Q: What does a collision-limit estimate on CCSD(T)//PBE0-D3(BJ) give for the gas-phase reaction Li(C5Me5) → Li + C5Me5 (remark: not checked against measurements)?
A: The log10 of the upper limit to the high-pressure-limit rate constant (s⁻¹) at 200 °C is -16.1, the log10 of the upper limit to the high-pressure-limit rate constant (s⁻¹) at 300 °C is -10.1 and the log10 of the upper limit to the high-pressure-limit rate constant (s⁻¹) at 400 °C is -6.0.

Task: estimate the B2GP-PLYP-D3(BJ)//ωB97X-D3(BJ) result for gaseous ReCl3⁻ (sextet, anion of: rhenium trichloride) (remark: a ground state's spin is unsure; the ion may have a lower form).
Answer: ΔE_el(sextet → quartet) 0.05 eV

Task: estimate the a collision-limit estimate on ωB97M-V//PBE0-D3(BJ) with Lindemann falloff result for the gas-phase reaction BH2OCH(CH2N(CH3)2)(CH3) → BH2OCH(CH2NCH3)(CH3) + CH3 (remark: not checked against measurements).
Answer: log10 of an upper bound on the rate constant in s⁻¹ at 300 °C, in 100 Pa of N2 -7.5

Q: What does ωB97X-D3(BJ) give for the gas-phase abstraction WH2Cp2 + CH3 → WHCp2 + CH4?
A: The d(W-H) for the reacting bond of reactant 1 is 1.70 Å, the Mayer bond order of the reacting W-H bond in the first reactant is 0.90 and the W partial charge in the first reactant (Hirshfeld scheme) is 0.17 e.

Task: estimate the r2SCAN+rVV10 result for one triplet O2 molecule in amorphous porous organosilicate (SiCOH) with a 2:3 molar ratio of methyl groups to silicon (Si27C18O45H54 structural model) (remark: not checked against measurements; the glass is a bond-switching model; the search can miss sites where the gas takes an electron or reacts; in some cells the top is approximate, as no saddle converged, or a lower path may be missing).
Answer: median of E_TS − E_gas for permeation over 5 cells (TS: highest point of the easiest path through the glass, gas: free-gas reference state) -0.12 eV, gas permeation activation barrier with zero-point vibrational energy (free gas to the highest point on the easiest path through the amorphous matrix, median for 5 cells) -0.12 eV, median migration energy E_m of 5 model cells (deepest site to the peak of the lowest-barrier path across the glass) 0.08 eV and diffusion barrier including zero-point energy, from the lowest-energy site to the top of the easiest path through the glass (median over 5 cells) 0.07 eV

Task: estimate the HISS result for a Sb substitutional on N in beta-N4Si3 (3-fold Si-coordinated N site, mean distance 1.74 Å, total magnetic moment 1 μB for q = +1 and 0 μB for q = 0) (remark: it has rearranged away from the named sites; one charge is never the lowest (negative U); from an extrapolated curve; such barriers missed their lab check, and real ones can be far lower).
Answer: height of the crossing point above the initial-state minimum in the configuration coordinate diagram, hole capture at q = 0 0.36 eV

Task: estimate the DFT (PBEsol) result for the band of the bend of NH bonded to C and two Cu (the 2nd highest in wavenumber of 4 such; one mode per cell) at the reacting site after the step aniline → NHPh* + H* (aniline dissociates at a bond to H) on pristine Cu(111) (in-plane cell area of 0.9 nm²) (remark: such values missed their lab check in r2SCAN+rVV10; the product may have lower forms).
Answer: harmonic wavenumber 564 1/cm

Q: What does r2SCAN+rVV10 give for tetragonal Hf0.75Zr0.25O2 (P42/nmc) (0 GPa, Hf24Zr8O64 quasirandom supercell, single configuration)?
A: The cell volume per cation is 33.11 Å^3.